Simulation summary

the F-43m phase of GaP with Mg-for-Ga substitution at 6.25% of the Ga positions (doping level 1.5×10²¹ cm⁻³) (periodic neutral impurities, r2SCAN lattice of the undoped host, spin-orbit coupling neglected) was studied in HSE06 on r2SCAN geometries (remark: not checked against measurements), where its impurity scattering potential for holes (rms matrix element times cell volume) at q = 0.81 Å⁻¹ and 0.29 eV from the valence band edge equals 54 eV Å³. Within TASK on r2SCAN geometries, GaAlAs2 (P-4m2) with Zn on 3.12% of the Al sites (3.4×10²⁰ cm⁻³) (ordered alloy, periodic array of neutral dopants, at the undoped r2SCAN lattice, no spin-orbit coupling) (remark: not checked against measurements) is found to have an impurity scattering potential for holes (rms matrix element times cell volume) at q = 0.48 Å⁻¹ and 0.17 eV from the valence band edge of 53 eV Å³. cubic BN (F-43m) with Be on 6.25% of the B sites (5.3×10²¹ cm⁻³) (periodic array of neutral dopants, at the undoped r2SCAN lattice, no spin-orbit coupling) was studied in HSE06 on r2SCAN geometries (remark: not checked against measurements), where its impurity scattering potential for holes (rms matrix element times cell volume) at q = 1.23 Å⁻¹ and 0.47 eV from the valence band edge equals 40 eV Å³. ZnTe (F-43m) with Cu replacing 3.12% of the Zn atoms (5.6×10²⁰ cm⁻³) (periodically arranged neutral impurities, cell dimensions from r2SCAN+rVV10 for the undoped crystal, no spin-orbit interaction) was studied in TASK on r2SCAN geometries (remark: not checked against measurements), where its impurity scattering potential for holes (rms matrix element times cell volume) at q = 0.52 Å⁻¹ and 0.21 eV from the valence band edge equals 130 eV Å³. the F-43m phase of GaSb with Ge-for-Sb substitution at 6.25% of the Sb positions (doping level 1.1×10²¹ cm⁻³) (periodically arranged neutral impurities, cell dimensions from r2SCAN+rVV10 for the undoped crystal, no spin-orbit interaction) was studied in TASK on r2SCAN geometries (remark: not checked against measurements), where its impurity scattering potential for holes (rms matrix element times cell volume) at q = 0.73 Å⁻¹ and 0.32 eV from the valence band edge equals 42 eV Å³. Cd-doped 4H-SiC (P6₃mc, 1.3×10²¹ cm⁻³, 2.78% of C sites substituted) (periodically repeated neutral dopants, h site coordinated by 4 Si, r2SCAN lattice constants of the pristine host, site symmetry 3m, no SOC) was studied in LAK on r2SCAN geometries (remark: not checked against measurements; another form is close in energy, and other methods may prefer it), where its impurity scattering potential for holes (rms matrix element times cell volume) at q = 0.79 Å⁻¹ and 0.27 eV from the valence band edge equals 67 eV Å³. CdTe (F-43m) with Na replacing 6.25% of the Cd atoms (9.0×10²⁰ cm⁻³) (periodically arranged neutral impurities, cell dimensions from r2SCAN+rVV10 for the undoped crystal, no spin-orbit interaction) was studied in LAK on r2SCAN geometries (remark: not checked against measurements), where its impurity scattering potential for holes (rms matrix element times cell volume) at q = 0.68 Å⁻¹ and 0.19 eV from the valence band edge equals 44 eV Å³. Within LAK on r2SCAN geometries, GaP (F-43m) with Cd replacing 3.12% of the Ga atoms (7.7×10²⁰ cm⁻³) (periodic neutral impurities, r2SCAN lattice of the undoped host, spin-orbit coupling neglected) (remark: not checked against measurements) is found to have an impurity scattering potential for holes (rms matrix element times cell volume) at q = 0.58 Å⁻¹ and 0.27 eV from the valence band edge of 87 eV Å³.